r2SCAN run on Ni5Zn in P63/mcm, (0001) surface finished: surface energy γ = 1.9 J m-2
r2SCAN run on tetragonal copper niobium sulfide in I-4, No. 82, (103) facet (remark: may be polar) finished: surface energy γ = 0.4 J m-2
r2SCAN run on cubic NaCaAs in F-43m, No. 216, (110) facet finished: surface energy γ = 0.6 J m-2
r2SCAN run on tetragonal cobalt orthosilicate in I-42d, No. 122, (112) facet (remark: perhaps lowered by a distortion) finished: surface energy γ = 1.3 J m-2
r2SCAN run on cubic sodium hexafluoroniobate in Fm-3m, No. 225, (110) facet finished: surface energy γ = 0.2 J m-2
r2SCAN+rVV10 run on Y2Rh3AuCd2 in P-4m2, (113) surface finished: surface energy γ = 1.5 J m-2
r2SCAN run on griceite (lithium fluoride), (100) facet finished: surface energy γ = 0.4 J m-2; vs expt.: surface energy 0.34 J/m² ((100) face, 298 K)
r2SCAN run on CsK2LiGe2Si2 in P212121, (010) surface finished: surface energy γ = 0.3 J m-2
r2SCAN run on orthorhombic BiNbReO₆ in Pna2₁, No. 33, (001) facet (remark: may be polar) finished: surface energy γ = 1.1 J m-2
r2SCAN run on orthorhombic molybdenum(III) oxide in Pbcn, No. 60, (310) facet finished: surface energy γ = 2.4 J m-2
r2SCAN run on trigonal Cr₂Mn₃H₅ in P-3m1, No. 164, (10-13) facet finished: surface energy γ = 1.0 J m-2
r2SCAN+rVV10 run on tetragonal Ca₂SnS₄ in I-42d, No. 122, (001) facet finished: surface energy γ = 0.7 J m-2